DFT results

RPBE//rev-vdW-DF2 run on CH3C(O)CHC(CH2)O adsorbed on Mo(111) (remark: the same calculation in rev-vdW-DF2 missed its lab check) finished: formation energy (against CH4(g), H2O(g) and H2(g)) = 4.96 eV